Simulation summary

Q: What does DFT-r2SCAN give for NiLa$_3$ (Pnma, orthorhombic)?
A: The Drude plasma energy ħΩ_p is 2.13 eV, the root mean square (RMS) electron velocity on the Fermi surface is 2.26 ×10⁵ m/s, the product of electrical resistivity ρ and carrier mean free path λ is 26.3 ×10⁻¹⁶ Ω m², the lowest Drude plasma frequency is 2.07 eV, the maximum plasma frequency is 2.19 eV and the figure of merit ρλ along the optimal transport axis is 25.3 ×10⁻¹⁶ Ω m².

Task: estimate the DFT-r2SCAN result for AlAgZr$_2$ (Pmmm, orthorhombic).
Answer: Drude plasma energy ħΩ_p 5.00 eV, root mean square (RMS) electron velocity on the Fermi surface 4.89 ×10⁵ m/s, product of electrical resistivity ρ and carrier mean free path λ 10.4 ×10⁻¹⁶ Ω m², lowest Drude plasma frequency 3.17 eV, maximum plasma frequency 6.58 eV and figure of merit ρλ along the optimal transport axis 6.17 ×10⁻¹⁶ Ω m²

Q: What does DFT-r2SCAN give for Zr2TiV (Fm-3m)?
A: The Drude plasma energy ħΩ_p is 4.03 eV, the root mean square (RMS) electron velocity on the Fermi surface is 4.23 ×10⁵ m/s, the product of electrical resistivity ρ and carrier mean free path λ is 13.4 ×10⁻¹⁶ Ω m² and the current spin polarisation P is -5 %.

Task: estimate the DFT-r2SCAN result for In$_3$Cu$_2$La$_3$ (P-62m, hexagonal).
Answer: Drude plasma energy ħΩ_p 3.16 eV, root mean square (RMS) electron velocity on the Fermi surface 4.27 ×10⁵ m/s, product of electrical resistivity ρ and carrier mean free path λ 21.6 ×10⁻¹⁶ Ω m², lowest Drude plasma frequency 2.43 eV, maximum plasma frequency 4.27 eV and figure of merit ρλ along the optimal transport axis 11.8 ×10⁻¹⁶ Ω m²

Task: estimate the DFT-r2SCAN result for Ca2Au3Zn (Cm).
Answer: Drude plasma energy ħΩ_p 5.15 eV, root mean square (RMS) electron velocity on the Fermi surface 7.39 ×10⁵ m/s, product of electrical resistivity ρ and carrier mean free path λ 14.2 ×10⁻¹⁶ Ω m², lowest Drude plasma frequency 4.67 eV, maximum plasma frequency 5.83 eV and figure of merit ρλ along the optimal transport axis 11.5 ×10⁻¹⁶ Ω m²

Q: What does DFT-r2SCAN give for Sr$_3$SbO$_6$ (R-3, rhombohedral)?
A: The Drude plasma energy ħΩ_p is 0.96 eV, the root mean square (RMS) electron velocity on the Fermi surface is 0.87 ×10⁵ m/s, the product of electrical resistivity ρ and carrier mean free path λ is 49.7 ×10⁻¹⁶ Ω m², the lowest Drude plasma frequency is 0.81 eV, the maximum plasma frequency is 1.02 eV and the figure of merit ρλ along the optimal transport axis is 44.8 ×10⁻¹⁶ Ω m².

Q: What does DFT-r2SCAN give for AlNi$_2$Y (R-3m, rhombohedral)?
A: The Drude plasma energy ħΩ_p is 5.53 eV, the root mean square (RMS) electron velocity on the Fermi surface is 5.68 ×10⁵ m/s, the product of electrical resistivity ρ and carrier mean free path λ is 9.66 ×10⁻¹⁶ Ω m², the lowest Drude plasma frequency is 3.99 eV, the maximum plasma frequency is 6.16 eV and the figure of merit ρλ along the optimal transport axis is 8.01 ×10⁻¹⁶ Ω m².

Q: What does DFT-r2SCAN give for Pd$_8$Ti$_2$As (Immm, orthorhombic)?
A: The Drude plasma energy ħΩ_p is 2.82 eV, the root mean square (RMS) electron velocity on the Fermi surface is 3.73 ×10⁵ m/s, the product of electrical resistivity ρ and carrier mean free path λ is 25.5 ×10⁻¹⁶ Ω m², the lowest Drude plasma frequency is 1.74 eV, the maximum plasma frequency is 3.53 eV and the figure of merit ρλ along the optimal transport axis is 15.9 ×10⁻¹⁶ Ω m².

Task: estimate the DFT-r2SCAN result for CoPd (R-3m).
Answer: Drude plasma energy ħΩ_p 6.89 eV, root mean square (RMS) electron velocity on the Fermi surface 4.65 ×10⁵ m/s, product of electrical resistivity ρ and carrier mean free path λ 6.14 ×10⁻¹⁶ Ω m², lowest Drude plasma frequency 6.50 eV, maximum plasma frequency 7.08 eV and figure of merit ρλ along the optimal transport axis 5.71 ×10⁻¹⁶ Ω m²

Q: What does DFT-r2SCAN give for Ga$_4$Rh$_5$Ni (P4/mmm, tetragonal)?
A: The Drude plasma energy ħΩ_p is 3.89 eV, the root mean square (RMS) electron velocity on the Fermi surface is 4.63 ×10⁵ m/s, the product of electrical resistivity ρ and carrier mean free path λ is 19.6 ×10⁻¹⁶ Ω m², the lowest Drude plasma frequency is 3.41 eV, the maximum plasma frequency is 4.10 eV and the figure of merit ρλ along the optimal transport axis is 16.6 ×10⁻¹⁶ Ω m².

Task: estimate the DFT-r2SCAN result for Hf2ZrTi3N6 (C2/m).
Answer: Drude plasma energy ħΩ_p 6.50 eV, root mean square (RMS) electron velocity on the Fermi surface 6.69 ×10⁵ m/s, product of electrical resistivity ρ and carrier mean free path λ 8.15 ×10⁻¹⁶ Ω m², lowest Drude plasma frequency 6.21 eV, maximum plasma frequency 6.68 eV and figure of merit ρλ along the optimal transport axis 7.79 ×10⁻¹⁶ Ω m²

Task: estimate the DFT-r2SCAN result for GaIn$_3$La$_8$ (Cmc2$_1$, orthorhombic).
Answer: Drude plasma energy ħΩ_p 1.47 eV, root mean square (RMS) electron velocity on the Fermi surface 1.64 ×10⁵ m/s, product of electrical resistivity ρ and carrier mean free path λ 40.5 ×10⁻¹⁶ Ω m², lowest Drude plasma frequency 1.40 eV, maximum plasma frequency 1.52 eV and figure of merit ρλ along the optimal transport axis 37.3 ×10⁻¹⁶ Ω m²

Q: What does DFT-r2SCAN give for PdIrMg$_4$Ge$_2$ (P-6m2, hexagonal)?
A: The Drude plasma energy ħΩ_p is 4.64 eV, the root mean square (RMS) electron velocity on the Fermi surface is 9.35 ×10⁵ m/s, the product of electrical resistivity ρ and carrier mean free path λ is 21.7 ×10⁻¹⁶ Ω m², the lowest Drude plasma frequency is 0.69 eV, the maximum plasma frequency is 5.66 eV and the figure of merit ρλ along the optimal transport axis is 14.6 ×10⁻¹⁶ Ω m².

Task: estimate the DFT-r2SCAN result for Ag3InSn2 (Cmcm).
Answer: Drude plasma energy ħΩ_p 5.98 eV, root mean square (RMS) electron velocity on the Fermi surface 10.2 ×10⁵ m/s, product of electrical resistivity ρ and carrier mean free path λ 14.9 ×10⁻¹⁶ Ω m², lowest Drude plasma frequency 5.84 eV, maximum plasma frequency 6.10 eV and figure of merit ρλ along the optimal transport axis 14.1 ×10⁻¹⁶ Ω m²

Q: What does DFT-r2SCAN give for AgMgYCa (P4mm, tetragonal)?
A: The Drude plasma energy ħΩ_p is 3.81 eV, the root mean square (RMS) electron velocity on the Fermi surface is 4.77 ×10⁵ m/s, the product of electrical resistivity ρ and carrier mean free path λ is 17.0 ×10⁻¹⁶ Ω m², the lowest Drude plasma frequency is 3.24 eV, the maximum plasma frequency is 4.06 eV and the figure of merit ρλ along the optimal transport axis is 15.6 ×10⁻¹⁶ Ω m².

Q: What does DFT-r2SCAN give for SrPd2InSn (P4/nmm)?
A: The Drude plasma energy ħΩ_p is 4.99 eV, the root mean square (RMS) electron velocity on the Fermi surface is 6.31 ×10⁵ m/s, the product of electrical resistivity ρ and carrier mean free path λ is 13.3 ×10⁻¹⁶ Ω m², the lowest Drude plasma frequency is 4.31 eV, the maximum plasma frequency is 5.29 eV and the figure of merit ρλ along the optimal transport axis is 11.4 ×10⁻¹⁶ Ω m².

Q: What does DFT-r2SCAN give for AlTa$_4$Ge (P4/mcc, tetragonal)?
A: The Drude plasma energy ħΩ_p is 3.47 eV, the root mean square (RMS) electron velocity on the Fermi surface is 3.88 ×10⁵ m/s, the product of electrical resistivity ρ and carrier mean free path λ is 16.7 ×10⁻¹⁶ Ω m², the lowest Drude plasma frequency is 2.47 eV, the maximum plasma frequency is 4.88 eV and the figure of merit ρλ along the optimal transport axis is 8.88 ×10⁻¹⁶ Ω m².

Task: estimate the DFT-r2SCAN result for SnTi$_3$ (I4/mmm, tetragonal).
Answer: Drude plasma energy ħΩ_p 2.34 eV, root mean square (RMS) electron velocity on the Fermi surface 2.47 ×10⁵ m/s, product of electrical resistivity ρ and carrier mean free path λ 23.1 ×10⁻¹⁶ Ω m², lowest Drude plasma frequency 1.77 eV, maximum plasma frequency 2.58 eV and figure of merit ρλ along the optimal transport axis 19.4 ×10⁻¹⁶ Ω m²

Task: estimate the DFT-r2SCAN result for PtNi$_2$CoSc$_4$ (R-3m, rhombohedral).
Answer: Drude plasma energy ħΩ_p 2.35 eV, root mean square (RMS) electron velocity on the Fermi surface 2.66 ×10⁵ m/s, product of electrical resistivity ρ and carrier mean free path λ 26.2 ×10⁻¹⁶ Ω m², lowest Drude plasma frequency 1.71 eV, maximum plasma frequency 2.61 eV and figure of merit ρλ along the optimal transport axis 21.8 ×10⁻¹⁶ Ω m²

Task: estimate the DFT-r2SCAN result for In$_4$AgIr (I4/mcm, tetragonal).
Answer: Drude plasma energy ħΩ_p 4.63 eV, root mean square (RMS) electron velocity on the Fermi surface 6.13 ×10⁵ m/s, product of electrical resistivity ρ and carrier mean free path λ 15.3 ×10⁻¹⁶ Ω m², lowest Drude plasma frequency 3.86 eV, maximum plasma frequency 4.97 eV and figure of merit ρλ along the optimal transport axis 13.7 ×10⁻¹⁶ Ω m²

Q: What does DFT-r2SCAN give for ZnPd$_7$Sb$_2$Te$_2$ (I4/mmm, tetragonal)?
A: The Drude plasma energy ħΩ_p is 4.64 eV, the root mean square (RMS) electron velocity on the Fermi surface is 6.72 ×10⁵ m/s, the product of electrical resistivity ρ and carrier mean free path λ is 16.4 ×10⁻¹⁶ Ω m², the lowest Drude plasma frequency is 2.57 eV, the maximum plasma frequency is 5.39 eV and the figure of merit ρλ along the optimal transport axis is 12.4 ×10⁻¹⁶ Ω m².

Q: What does DFT-r2SCAN give for In$_3$Pt$_2$Sr (Cmcm, orthorhombic)?
A: The Drude plasma energy ħΩ_p is 4.31 eV, the root mean square (RMS) electron velocity on the Fermi surface is 6.77 ×10⁵ m/s, the product of electrical resistivity ρ and carrier mean free path λ is 19.0 ×10⁻¹⁶ Ω m², the lowest Drude plasma frequency is 3.10 eV, the maximum plasma frequency is 5.03 eV and the figure of merit ρλ along the optimal transport axis is 14.5 ×10⁻¹⁶ Ω m².

Q: What does DFT-r2SCAN give for PdMg$_3$Ba (Pm-3m, cubic)?
A: The Drude plasma energy ħΩ_p is 3.65 eV, the root mean square (RMS) electron velocity on the Fermi surface is 4.97 ×10⁵ m/s, the product of electrical resistivity ρ and carrier mean free path λ is 20.6 ×10⁻¹⁶ Ω m² and the current spin polarisation P is 18 %.

Task: estimate the DFT-r2SCAN result for IrRu$_4$Sc$_5$ (P4/mmm, tetragonal).
Answer: Drude plasma energy ħΩ_p 6.43 eV, root mean square (RMS) electron velocity on the Fermi surface 6.52 ×10⁵ m/s, product of electrical resistivity ρ and carrier mean free path λ 8.48 ×10⁻¹⁶ Ω m², lowest Drude plasma frequency 5.96 eV, maximum plasma frequency 6.65 eV and figure of merit ρλ along the optimal transport axis 7.87 ×10⁻¹⁶ Ω m²

Task: estimate the DFT-r2SCAN result for B19 PdTi.
Answer: Drude plasma energy ħΩ_p 3.83 eV, root mean square (RMS) electron velocity on the Fermi surface 3.12 ×10⁵ m/s, product of electrical resistivity ρ and carrier mean free path λ 11.5 ×10⁻¹⁶ Ω m², lowest Drude plasma frequency 3.70 eV, maximum plasma frequency 3.94 eV and figure of merit ρλ along the optimal transport axis 10.3 ×10⁻¹⁶ Ω m²

Task: estimate the r2SCAN+rVV10 result for Sr$_3$Li$_4$Sb$_4$ (Immm, orthorhombic).
Answer: Drude plasma energy ħΩ_p 1.09 eV, root mean square (RMS) electron velocity on the Fermi surface 3.53 ×10⁵ m/s, product of electrical resistivity ρ and carrier mean free path λ 158 ×10⁻¹⁶ Ω m², lowest Drude plasma frequency 0.37 eV, maximum plasma frequency 1.59 eV and figure of merit ρλ along the optimal transport axis 79.7 ×10⁻¹⁶ Ω m²

Q: What does DFT-r2SCAN give for Er2CoSi2 (C2/m, no. 12)?
A: The Drude plasma energy ħΩ_p is 1.69 eV, the root mean square (RMS) electron velocity on the Fermi surface is 2.33 ×10⁵ m/s, the product of electrical resistivity ρ and carrier mean free path λ is 43.7 ×10⁻¹⁶ Ω m², the lowest Drude plasma frequency is 1.10 eV, the maximum plasma frequency is 2.03 eV and the figure of merit ρλ along the optimal transport axis is 29.6 ×10⁻¹⁶ Ω m².

Q: What does DFT-r2SCAN give for Sc$_3$P (Pnma, orthorhombic)?
A: The Drude plasma energy ħΩ_p is 1.13 eV, the root mean square (RMS) electron velocity on the Fermi surface is 1.47 ×10⁵ m/s, the product of electrical resistivity ρ and carrier mean free path λ is 60.3 ×10⁻¹⁶ Ω m², the lowest Drude plasma frequency is 0.97 eV, the maximum plasma frequency is 1.33 eV and the figure of merit ρλ along the optimal transport axis is 43.5 ×10⁻¹⁶ Ω m².

Q: What does DFT-r2SCAN give for Zn$_{17}$Mg$_2$ (R-3m, rhombohedral)?
A: The Drude plasma energy ħΩ_p is 6.01 eV, the root mean square (RMS) electron velocity on the Fermi surface is 8.88 ×10⁵ m/s, the product of electrical resistivity ρ and carrier mean free path λ is 12.9 ×10⁻¹⁶ Ω m², the lowest Drude plasma frequency is 5.88 eV, the maximum plasma frequency is 6.08 eV and the figure of merit ρλ along the optimal transport axis is 12.7 ×10⁻¹⁶ Ω m².

Q: What does DFT-r2SCAN give for Sn$_2$Al$_3$FeZr$_3$ (P-62m, hexagonal)?
A: The Drude plasma energy ħΩ_p is 2.24 eV, the root mean square (RMS) electron velocity on the Fermi surface is 2.91 ×10⁵ m/s, the product of electrical resistivity ρ and carrier mean free path λ is 31.6 ×10⁻¹⁶ Ω m², the lowest Drude plasma frequency is 1.19 eV, the maximum plasma frequency is 2.62 eV and the figure of merit ρλ along the optimal transport axis is 23.7 ×10⁻¹⁶ Ω m².

Task: estimate the DFT-r2SCAN result for InTi$_2$ (I4/mmm, tetragonal).
Answer: Drude plasma energy ħΩ_p 3.49 eV, root mean square (RMS) electron velocity on the Fermi surface 3.68 ×10⁵ m/s, product of electrical resistivity ρ and carrier mean free path λ 16.5 ×10⁻¹⁶ Ω m², lowest Drude plasma frequency 2.19 eV, maximum plasma frequency 3.98 eV and figure of merit ρλ along the optimal transport axis 12.7 ×10⁻¹⁶ Ω m²

Task: estimate the DFT-r2SCAN result for InRh$_6$Mn$_5$ (Immm, orthorhombic).
Answer: Drude plasma energy ħΩ_p 3.04 eV, root mean square (RMS) electron velocity on the Fermi surface 2.99 ×10⁵ m/s, product of electrical resistivity ρ and carrier mean free path λ 17.6 ×10⁻¹⁶ Ω m², lowest Drude plasma frequency 1.94 eV, maximum plasma frequency 3.60 eV and figure of merit ρλ along the optimal transport axis 12.6 ×10⁻¹⁶ Ω m²